Compound, Symmetry, Method, Result
BaCaPtO3, C2/m, r2SCAN, hole effective mass along b 0.82 m₀; hole eff. mass (c direction) 5.8 m₀; hole effective mass perpendicular to the bc plane 17 m₀
Ba₄ZrTi₃O₁₂, #107, r2SCAN, hole effective mass in the ab plane 1.2 m₀
CsInP2Se7, C2, r2SCAN+rVV10, hole effective mass along b 0.60 m₀; m* of holes at 18° from the normal to (100) 1.1 m₀; hole effective mass m_h* at 18° from [001] 11 m₀
C₁₉H₁₃BF₂N₂O₂, #9, r2SCAN+rVV10, m* of holes at 4° from the normal to (100) 8.6 m₀; hole effective mass m_h* at 4° from [001] 9.9 m₀; hole effective mass along b 14 m₀
InSn₄As₅, #160, r2SCAN+rVV10, hole effective mass in the ab plane 1.4 m₀; hole eff. mass (c direction) 0.16 m₀
In₂SeS₂, #164, r2SCAN+rVV10, hole effective mass in the ab plane 1.6 m₀; hole eff. mass (c direction) 0.43 m₀
C₁₃H₂₀BrNO₄, #2, r2SCAN+rVV10, effective hole mass along a direction 5 degrees from the crystallographic b axis 13 m₀; hole effective mass at 8° from the normal to the ab plane 21 m₀
GeAt₂, #164, r2SCAN+rVV10, hole effective mass in the ab plane 0.78 m₀; hole eff. mass (c direction) 0.84 m₀
EuCoTeO₆, #163, r2SCAN+U, hole effective mass in the ab plane 8.9 m₀; hole eff. mass (c direction) 19 m₀
C₁₁H₁₃N₅O₄, #4, r2SCAN+rVV10, hole effective mass along b 4.8 m₀; a-axis hole effective mass 9.9 m₀
ScHBrCl, #186, r2SCAN+rVV10, hole effective mass in the ab plane 1.7 m₀; hole eff. mass (c direction) 0.84 m₀
SrYAuTe₃, #11, r2SCAN+rVV10, hole effective mass along b 0.16 m₀; m* of holes at 9° from the normal to (100) 1.0 m₀; hole effective mass m_h* at 9° from [001] 2.1 m₀
CsZnInCl₄, #11, r2SCAN+rVV10, a-axis hole effective mass 0.60 m₀; hole effective mass m_h* normal to the (001) plane 7.0 m₀; hole effective mass along b 11 m₀
LiCaUN₃, #11, r2SCAN, m* of holes at 11° from the normal to (100) 3.0 m₀; hole effective mass along b 3.3 m₀; hole effective mass m_h* at 11° from [001] 16 m₀
K₂LiInAs₂, #64, r2SCAN+rVV10, hole eff. mass (c direction) 0.51 m₀; a-axis hole effective mass 0.54 m₀; hole effective mass along b 22 m₀
MgCdSi2P4, I-4, r2SCAN, hole effective mass in the ab plane 0.70 m₀; hole eff. mass (c direction) 0.55 m₀
CsCaPO₄, #11, r2SCAN, hole effective mass along b 9.8 m₀; m_h at 3° to [100] 12 m₀; hole effective mass at 3° from the normal to the ab plane 22 m₀
Sr2NF, R-3m, r2SCAN, hole effective mass in the ab plane 4.5 m₀
C₆H₅N₂NaO₆, #5, r2SCAN+rVV10, hole eff. mass (c direction) 1.2 m₀
C₁₅H₁₃FO₃S, #2, r2SCAN+rVV10, m* of holes at 8° from the normal to (100) 23 m₀; effective hole mass along a direction 9 degrees from the crystallographic b axis 37 m₀
Ba₃Sr₅Ti₈O₂₄, #123, r2SCAN, hole effective mass in the ab plane 1.9 m₀; hole eff. mass (c direction) 2.0 m₀
Rb2GeI2Cl2, I4/mmm, r2SCAN+rVV10, hole effective mass in the ab plane 0.18 m₀
LiPa₂UO₈, #22, r2SCAN, hole effective mass along b 14 m₀; a-axis hole effective mass 19 m₀
KLaCdO₃, #11, r2SCAN, hole eff. mass (6° from [101]) 2.8 m₀; hole effective mass along b 4.3 m₀; hole eff. mass (11° from [10−1]) 8.2 m₀